Simulation summary

Crystal & Space group & System & Functional & Remark & Surface energy γ [J/m^2] \\
\hline
Sc4Ru3Si & #123 & (110) surface, 6.9 Å film & optB88-vdW & doubtful: it includes the strain energy of another functional's geometry & 1.91 \\
MgSc2Ge2 & P4/mbm & (101) surface, 12.0 Å film & N12 & doubtful: it includes the strain energy of another functional's geometry & 1.64 \\